Boltzmann equation in the hybrid HSE06 run on K2PtAs2 (space group No. 63), temperature: 300 finished: avg. phonon linewidth/frequency (300 K, BTE, HSE06) = 9.30 %
Boltzmann equation in the hybrid HSE06 run on LuMoO4 (space group No. 15), temperature: 300 finished: avg. phonon linewidth/frequency (300 K, BTE, HSE06) = 2.19 %, relative weight of the Wigner coherence term in κ_lat at room temperature (BTE with the HSE06 hybrid functional) = 6.42 %
Boltzmann equation in the hybrid HSE06 run on Zn2NiSeO6 (space group No. 146), temperature: 300 finished: avg. phonon linewidth/frequency (300 K, BTE, HSE06) = 2.49 %, relative weight of the Wigner coherence term in κ_lat at room temperature (BTE with the HSE06 hybrid functional) = 6.88 %
Boltzmann equation in the hybrid HSE06 run on Na2Sr3I8 (space group No. 12) finished: avg. phonon linewidth/frequency (300 K, BTE, HSE06) = 11.49 %
Boltzmann equation in the hybrid HSE06 run on HfVO4 (space group C2/m), temperature: 300 finished: avg. phonon linewidth/frequency (300 K, BTE, HSE06) = 2.12 %, relative weight of the Wigner coherence term in κ_lat at room temperature (BTE with the HSE06 hybrid functional) = 4.14 %
Boltzmann equation in the hybrid HSE06 run on Tb3GaTe2 (space group No. 12), temperature: 300 finished: avg. phonon linewidth/frequency (300 K, BTE, HSE06) = 0.66 %, relative weight of the Wigner coherence term in κ_lat at room temperature (BTE with the HSE06 hybrid functional) = 3.50 %
Boltzmann equation in the hybrid HSE06 run on ScInF6 (space group R-3), temperature: 300 (remark: relaxed again into space group Fm-3m, with a volume 12% larger than its try's) finished: avg. phonon linewidth/frequency (300 K, BTE, HSE06) = 13.63 %
Boltzmann equation in the hybrid HSE06 run on Li2BaGeO4 (space group No. 121) finished: avg. phonon linewidth/frequency (300 K, BTE, HSE06) = 8.20 %
Boltzmann equation in the hybrid HSE06 run on TiV2O4 (space group Imma), temperature: 300, grain: 50 finished: avg. phonon linewidth/frequency (300 K, BTE, HSE06) = 2.21 %, relative weight of the Wigner coherence term in κ_lat at room temperature (BTE with the HSE06 hybrid functional) = 3.85 %
Boltzmann equation in the hybrid HSE06 run on Cu2HgSnSe3S (space group Cm), temperature: 300 finished: avg. phonon linewidth/frequency (300 K, BTE, HSE06) = 4.96 %, relative weight of the Wigner coherence term in κ_lat at room temperature (BTE with the HSE06 hybrid functional) = 4.15 %
Boltzmann equation in the hybrid HSE06 run on K6SrCl8 (space group No. 225) finished: avg. phonon linewidth/frequency (300 K, BTE, HSE06) = 5.63 %
Boltzmann equation in the hybrid HSE06 run on MnIrO4 (space group No. 109), temperature: 300 finished: avg. phonon linewidth/frequency (300 K, BTE, HSE06) = 0.50 %, relative weight of the Wigner coherence term in κ_lat at room temperature (BTE with the HSE06 hybrid functional) = 0.00 %
Boltzmann equation in the hybrid HSE06 run on SrAl4O7 (space group No. 62), temperature: 300 finished: avg. phonon linewidth/frequency (300 K, BTE, HSE06) = 2.25 %, relative weight of the Wigner coherence term in κ_lat at room temperature (BTE with the HSE06 hybrid functional) = 22.91 %
Boltzmann equation in the hybrid HSE06 run on CuMg5O6 (space group No. 12) finished: avg. phonon linewidth/frequency (300 K, BTE, HSE06) = 1.44 %
Boltzmann equation in the hybrid HSE06 run on CsAg5Te4 (space group No. 13) finished: avg. phonon linewidth/frequency (300 K, BTE, HSE06) = 13.82 %
Boltzmann equation in the hybrid HSE06 run on ilmenite-type LiNbO3, temperature: 300 finished: avg. phonon linewidth/frequency (300 K, BTE, HSE06) = 14.77 %
Boltzmann equation in the hybrid HSE06 run on Mn3TeO6 (space group No. 148), temperature: 300 finished: avg. phonon linewidth/frequency (300 K, BTE, HSE06) = 3.44 %, relative weight of the Wigner coherence term in κ_lat at room temperature (BTE with the HSE06 hybrid functional) = 15.34 %
Boltzmann equation in the hybrid HSE06 run on Cu6ZnFe2Ge3S12 (space group No. 82), temperature: 300 finished: avg. phonon linewidth/frequency (300 K, BTE, HSE06) = 3.46 %
Boltzmann equation in the hybrid HSE06 run on In2GeTe (space group I-42d), temperature: 300 finished: avg. phonon linewidth/frequency (300 K, BTE, HSE06) = 0.98 %, relative weight of the Wigner coherence term in κ_lat at room temperature (BTE with the HSE06 hybrid functional) = 1.70 %
Boltzmann equation in the hybrid HSE06 run on Ca2Al4Si5O18 (space group Cccm), temperature: 300 finished: avg. phonon linewidth/frequency (300 K, BTE, HSE06) = 1.21 %, relative weight of the Wigner coherence term in κ_lat at room temperature (BTE with the HSE06 hybrid functional) = 10.45 %
Boltzmann equation in the hybrid HSE06 run on Ca2V3O8 (space group No. 12), temperature: 300 finished: avg. phonon linewidth/frequency (300 K, BTE, HSE06) = 4.18 %, relative weight of the Wigner coherence term in κ_lat at room temperature (BTE with the HSE06 hybrid functional) = 12.50 %